Calculations on pyrostilpnite (Ag₃S₃Sb) with r2SCAN+rVV10 yield a density ρ of 5.99 g/cm3, a formation energy ΔEcp relative to the most competing phases of -12 meV/atom and a cohesive energy of 3.27 eV/atom. Measurements on it find a density of 5.94 g/cm³ (pyrostilpnite, measured specific gravity).
Calculations on HfO₆Pb₂Ti [I4mm] with r²SCAN yield a density ρ of 9.15 g/cm3, a formation energy ΔEcp relative to the most competing phases of 26 meV/atom and a cohesive energy of 6.01 eV/atom.
With r²SCAN, we obtain for MgNi₂Si₂ [I4/mmm] a density ρ of 4.75 g/cm3, a formation energy ΔEcp relative to the most competing phases of 52 meV/atom, a cohesive energy of 4.47 eV/atom and a density of states at the Fermi level of 0.47 per eV per atom.
With r2SCAN+rVV10, we obtain for sulvanite-type Cu₃Se₄V a density ρ of 5.47 g/cm3 and a cohesive energy of 4.07 eV/atom.
With r²SCAN, we obtain for N₂Ti₃Tl [P6₃/mmc] a density ρ of 8.07 g/cm3, a formation energy ΔEcp relative to the most competing phases of 54 meV/atom, a cohesive energy of 5.63 eV/atom and a density of states at the Fermi level of 0.63 per eV per atom.
With r²SCAN, we obtain for In₃Ti₄ [P6₃/m] a density ρ of 6.61 g/cm3, a formation energy ΔEcp relative to the most competing phases of 82 meV/atom, a cohesive energy of 3.87 eV/atom and a density of states at the Fermi level of 0.45 per eV per atom.
With r²SCAN, we obtain for Ti2GeO6 [P42/mnm] (no spin) a density ρ of 4.85 g/cm3 and a cohesive energy of 6.16 eV/atom.
With r²SCAN, we obtain for ScTi2N2 [Immm] a density ρ of 4.54 g/cm3, a formation energy ΔEcp relative to the most competing phases of 49 meV/atom, a cohesive energy of 6.29 eV/atom and a density of states at the Fermi level of 0.51 per eV per atom.